CaSnSSe (space group Pmm2, #25) | HSE06 | cell volume per atom: 25.8 Å³/atom
MnNiO2 (space group Cmmm), at 4 GPa | PBEsol | net spin moment: 1.09 Bohr magnetons per atom
YZn3Al4 (space group P4/mmm, #123) | LDA | formation energy per atom: -0.26 eV atom⁻¹
Ag2FeInO4 (space group C2/m, #12) | MACE-MPA-0 (machine-learned potential) | cell volume per atom: 14.2 Å³/atom
Rh3Ga2Al (space group P4/mmm, #123) | PBEsol | ρ_calc: 9.873 g/cm^3 | mean nearest-neighbor separation: 2.584 Å | a-axis length: 2.986 Å | lattice constant c: 8.961 Å | ⟨d⟩ from the Rh site to its 8 NNs: 2.586 Å
CrCo2Al (space group Fm-3m, #225), (001) plane strained biaxially by -1% | r2SCAN | net spin moment: 0.75 Bohr magnetons per atom; vs lab value: unstrained CrCo2Al (Fm-3m): saturation moment per atom 0.388 μB (at 4.2 or 5 K)
BaCaIr2Ge6 (space group Amm2, #38), at p = 9 GPa | SG4 | density of states N(E) averaged over approximately EF ± 0.2 eV: 0.345 states/eV per atom
HfPt3S3Se5 (space group Pm) | r2SCANh | calculated direct band gap: 1.172 eV
AgNi2AlO4 (space group I-42m, #121), lattice parameters set to AgZn2AlO4 values | PBEsol | net spin moment: 0.50 Bohr magnetons per atom
LuZr3N4 (space group Pm-3m) | PET-OMAD-S (machine-learned potential) (remark: without LO-TO splitting) | maximum zone-center phonon frequency (no LO-TO splitting): 494 1/cm
MgLaNi2Sb2 (space group P-3m1, #164) | SevenNet-0 (machine-learned potential) | cell volume per atom: 20.6 Å³/atom
NiCo2GeSi2 (space group P4mm, #99) | HISS | density of states N(E) averaged over approximately EF ± 0.2 eV: 0.162 states/eV per atom | spin polarization near the Fermi level: 40.83 % | largest on-site spin moment: 1.157 μ_B
thortveitite-type Sc2Si2O7, at p = 6 GPa | HSE06 | calculated energy gap: 6.53 eV
AlScGa (space group P63/mmc, #194) | N12 | cell volume per atom: 17.7 Å³/atom
TiPtZn (space group P4mm, #99) | PET-OMat-S (machine-learned potential) | formation energy per atom: -0.60 eV atom⁻¹
wurtzite AlN, [0001] axis strained uniaxially by +1% | r2SCAN | E(ε) − E(0): 1.063 meV/atom | uniaxial stress (tension positive): 3.530 GPa
Co2PdAl3 (space group P-3m1, #164) | PBEsol+DMFT | largest persistent d-electron local moment in the paramagnet: 0.386 μ_B | maximum equal-time d-shell moment: 1.366 μ_B | quasiparticle mass enhancement factor m*/mb: 1.675
NbRu4Al3 (space group Pmmm, #47) | SevenNet-0 (machine-learned potential) | formation energy per atom: -0.65 eV atom⁻¹
BaMgB2O5 (space group C2), -0.5% biaxial strain in the (100) plane | SevenNet-0+D3(BJ) (machine-learned potential) | lowest Γ-point phonon frequency excluding acoustic modes (imaginary reported as negative): 109.5 1/cm
Sr2ZnCd3Ga2Si2 (space group C2) | r2SCAN | cell volume per atom: 22.0 Å³/atom
LiRhSSe (space group R3m) | MS2 | calculated direct band gap: 1.335 eV
MnCo2AuN (space group P4/mmm, #123) | r2SCAN | net spin moment: 1.38 Bohr magnetons per atom
HfZrN2O (space group I4mm, #107), at p = 9 GPa | r2SCAN0 | calculated direct band gap: 4.362 eV
SrSnO3 (space group C2/m, #12) | HSE06 | a-axis length: 11.33 Å | b lattice parameter: 3.913 Å | lattice constant c: 6.740 Å | ρ_calc: 5.687 g/cm^3 | mean nearest-neighbor separation: 2.103 Å | angle between the a and c axes of the conventional cell: 96.47 °; vs lab value: SrSnO3 (perovskite, Pnma): density 6.434 g/cm³ (from unit-cell volume)